Computed values

Formula; Symmetry; System; Method; Remark; Result
melt-quenched amorphous InGaZnO4 (quench rate 270 K/ps); -; O atom (neighbours Ga at 1.84 Å (which has 4 O), Ga at 1.91 Å (4 O), Ga at 1.96 Å (4 O)), pristine structure from quench run 3; r2SCAN; "not checked against measurements; a learned potential made the glass"; O 1s binding energy shift in the initial-state approximation, relative to the O mean in the pristine film 0.91 eV
α-quartz SiO2; P3221; N dopant on an O site adjacent to a N dopant on an O site, charge +1, spin 1/2, about C1 symmetry, nucleus: O with 2 Si at 1.59 to 1.64 Å, 3.59 Å from the atom with the most spin; HSE06; -; integrated p spin density inside the atomic PAW sphere 0.008 electrons
adsorbate-free Mo(110); -; C atom (bonded to 2 H and C, and to 3 Mo of the surface) of intact adsorbed C2H4, adsorbed at a surface density of 0.89 × 10¹⁴ per cm²; RPBE ΔSCF on r2SCAN+rVV10 geometries; at best metastable, as a reacted form is lower; carbon 1s electron binding energy below the Fermi level after calibration against a single experimental peak 284.38 eV
diamond cubic Si; Fd-3m; vacancy of Si next to interstitial O, in its lowest form at each charge; HSE06; -; "lowest of the three principal elastic dipole components, charge -1, Fermi level pinned to the VBM (positive = lattice dilation) -16.8 eV; middle eigenvalue of the elastic dipole tensor, charge state -1, EF at the valence band maximum (positive for lattice expansion) -5.8 eV; largest eigenvalue of the defect force-dipole tensor at charge -1, with the Fermi level at the valence band edge (positive when the defect expands the lattice) 1.2 eV"
HfO2; Pca21; vacancy of Hf, net spin 1 μB at charge -3 and 0 μB at charge -4, in a metastable form at charge -4; DD-r2SCAN; one charge is never the lowest (negative U); "generalised configuration coordinate offset ΔQ between the -3 and -4 charge states 3.70 amu^½ Å; largest single-atom relaxation between charge states -3 and -4 0.27 angstrom"
FSG dielectric (SiOF) with [F] = 7 at.% (Si36F8O68); -; reaction Si-F + NH3 → Si-NH2 + HF of one molecule with one Si-F bond, one representative site, reacting bond 1.58 Å, attacked Si coordinated by F (1.58 Å) and 3 O (1.60, 1.61, 1.61 Å), leaving F by 1 Si; rev-vdW-DF2 on r2SCAN+rVV10 geometries; "barely checked against measurements; the glass is a bond-switching model; probably about 0.2 eV too low, to judge by coupled cluster on molecules"; "ΔE‡ (relative to the separated gas molecule and glass) 0.78 eV; activation energy relative to the molecule's lowest-energy state next to the bond 1.10 eV"
the reaction cyclo[C(C(C)(CH3))CHCC(CH2)CHCH]* + O* → cyclo[C(C(C)(CH3))CCC(CH2)CHCH]* + OH* on Ru(0001); -; -; optB88-vdW//rev-vdW-DF2; not checked against measurements; reaction energy for separately adsorbed reactants and products 0.87 eV